Computed values

* H adatom on Mo(110) already carrying 2.3 C6H6 species/nm², 1.75 nm² surface supercell: rev-vdW-DF2 shortest bond from adsorbate H to surface Mo 1.93 Å